First-principles data

| compound | space group | system | functional | remark | result |
|---|---|---|---|---|---|
| Li4Ca2MgSi2N6 | C2/m, monoclinic | - | DFT (LDA) | - | calculated maximum gap around the Fermi energy 3.182 eV; calculated highest occupied to lowest unoccupied eigenvalue gap 3.182 eV |
| Ge4SSe3 | Cmc2_1, orthorhombic | - | DFT-HSE06 | - | calculated lowest direct bandgap 1.510 eV; direction-averaged hole mass m_h (harmonic mean) 0.377 m0 |
| nickel germanide Ni5Ge | C2/m, monoclinic | (1 0 0) slab, 7.4 Å thin film | DFT-HSE06 | doubtful: the run may have ended in a false, metastable or unconverged electronic or spin state | WF 4.1 eV |
| molybdenum chromium ruthenium nitride Mo2CrRuN4 | P3m1, trigonal | - | SevenNet-0 (machine-learned potential) | - | softest optical mode frequency at q = 0 (negative if unstable) 52.21 1/cm |
| Co-Pd compound Co4Pd | P-3m1, trigonal | - | DFT-r2SCAN | - | second-order elastic constant C13 119.2 GPa; second-order elastic constant C33 366.4 GPa; second-order elastic constant C44 60.76 GPa; max. atomic spin moment m_s 2.024 μB; ν (Hill average) 0.326; longitudinal acoustic velocity (polycrystalline average) 5.750 km s⁻¹ |
| Cd2Zn2S3Se | R3m | Sb substituting for Cd (site 1 of 2), 1 in 8 | DFT-r2SCAN | doubtful: the cell's symmetry or starting geometry may have kept it from a lower structure | calculated maximum gap around the Fermi energy 1.302 eV; calculated highest occupied to lowest unoccupied eigenvalue gap 0.000 eV |
| V3Ni | Pm-3n | Sb substituting for Ni, 25% Sb | PBEsol+DMFT | - | largest long-lived d-shell local moment in the paramagnetic state 0.378 μB; largest instantaneous d-shell magnetic moment 1.932 μB |
| magnesium cadmium zinc sulfide Mg4CdZnS6 | P2/m, monoclinic | Ag_Cd, sublattice concentration 1/4 | TM | - | total spin moment per cell 0.993 μB; max. atomic spin moment m_s 0.227 μB |
| HfTi5N5 | C2/m | - | SevenNet-l3i5 (machine-learned potential) | - | bulk modulus B_0 236 GPa |
| Nb-W compound Nb4W5 | I4/mmm, tetragonal | (1 0 0) slab, 14.4 Å thin film | DFT-HSE06 | doubtful: it includes the strain energy of another functional's geometry | γ_surf 3.9 J/m2 |
| Pd7ZnSb2As2 | I4/mmm, tetragonal | (0 0 1) slab, 14.9 Å thin film | DFT-PBEsol | - | calculated energy gap 0.0 eV |
| MgH4O2At2 | C2/m, monoclinic | Vac_At^×, 36-atom simulation cell | DFT-PBEsol | doubtful: the moment doesn't fit the electron count, so bands are partly filled on this k-mesh | total spin moment per cell 0.778 μB; max. atomic spin moment m_s 0.042 μB |
| Mg-La-Cu-Ga compound MgLaCu2Ga2 | P-3m1, trigonal | (11-20) slab, 8.5 Å thin film | DFT-HSE06 | - | density of states within about 0.2 eV of the Fermi energy 0.593 states/eV per atom |
| barium lanthanum tantalum oxide Ba2LaTaO6 | R-3, rhombohedral | Re_Ta, sublattice concentration 1/4 | vdW-DF-cx | doubtful: it includes the strain energy of another functional's geometry | substitutional energy 5.5 eV |
| Nb-Pt compound NbPt2 | Immm, orthorhombic | (1 1 0) slab, 4.6 Å thin film | DFT-r2SCAN | - | mean nearest-neighbour distance 2.605 Å; film thickness t from the outermost nuclear positions 2.215 Å; shortest interatomic distance 2.605 Å |
| Sc8P3S4 | C2/m, monoclinic | Vac_Sc^× (next to 3 P and 3 S), 30-atom host supercell, chemical potentials taken from the elemental phases | DFT-r2SCAN | - | formation energy E_f 3.2 eV |
| cesium potassium osmium oxide Cs2K2OsO4 | C2/m, monoclinic | - | DFT-r2SCAN | - | a-axis length 9.343 Å; lattice parameter b 6.444 Å; lattice parameter c 6.757 Å |
| cesium manganese selenide Cs2Mn3Se4 | Ibam, orthorhombic | Fe_Mn (site 1 of 2), sublattice concentration 1/12 | DFT-PBEsol | not the ground state; doubtful: it relaxed to a cell whose proportions differ from the given one's by over 8% | substitutional energy 0.7 eV |
| SrRuIrGa2 | I-4m2 | neutral Ir-on-Ga antisite, 25-atom cell | HISS | - | density of states within about 0.4 eV of the Fermi energy 0.398 states/eV per atom |
| magnesium vanadium oxide MgV2O4 | I4_1/amd, tetragonal | Cu_V, sublattice concentration 1/8 | DFT-r2SCAN | - | density of states within about 0.4 eV of the Fermi energy 0.393 states/eV per atom; electron spin polarization in an energy window around E_F -1.59 %; total spin moment per cell 0.132 μB; max. atomic spin moment m_s 1.584 μB |
| Ta-Mn-Ru-Ga compound TaMnRuGa | F-43m, cubic | (1 1 0) slab, 8.5 Å thin film | DFT-r2SCAN | - | WF 4.6 eV |
| mercury zinc telluride Hg5ZnTe6 | P3m1, trigonal | In_Hg (site 3 of 5), sublattice concentration 1/15 | DFT-HSE06 | - | calculated highest occupied to lowest unoccupied eigenvalue gap 0.000 eV |
| hafnium platinum aluminum antimonide Hf2Pt2AlSb | Fdd2, orthorhombic | - | AM05 | - | calculated maximum gap around the Fermi energy 0.987 eV; calculated highest occupied to lowest unoccupied eigenvalue gap 0.987 eV |
| barium gallium bismuth oxide Ba7GaBi2O2 | I4/mmm, tetragonal | (1 0 0) slab, 7.9 Å thin film | SevenNet-0 (machine-learned potential) | - | γ_surf 0.3 J/m2 |